First-principles data

crystal	case	theory	⟨d(S-Zn)⟩ to the surface before the kick [angstrom]	pre-recoil Bader charge QB of the S that receives the kick [e]	average QTAIM charge of the Zn atoms directly bonded to it before the impulse [e]
bare zinc-blende ZnS(110)	recoil ejection of S from the surface, S recoil perpendicular to and away from the surface, site 2.05 Å below the outermost atom, 4 S–Zn surface bonds, cell area 1.22 nm², 0 K	r2SCAN	2.32	-0.93	0.92